Calculated properties

OH-terminated amorphous HfO<sub>2</sub> (6.7 OH nm⁻²), reaction O-H* + CoCp(CO)2 → O-Co(CO)2* + CpH (CoCp(CO)2 = dicarbonyl(cyclopentadienyl)cobalt), 1.19 nm² of surface per supercell by rev-vdW-DF2//r²SCAN+rVV10 (remark: r2SCAN+rVV10 missed its lab check on barriers; one patch of a glass that a learned potential made; other bonds change too; the saddle may be that of another motion) → activation barrier (from the adsorbed state) 1.82 eV, transition-state energy (relative to the separated reactants) 1.03 eV
bare Cu(111), reaction TiI4 → TiI3* + I*, 0.88 nm² cell by rev-vdW-DF2//r²SCAN+rVV10 (remark: r2SCAN+rVV10 missed its lab check on barriers) → activation barrier (from the adsorbed state) 0.18 eV, transition-state energy (relative to the separated reactants) -2.08 eV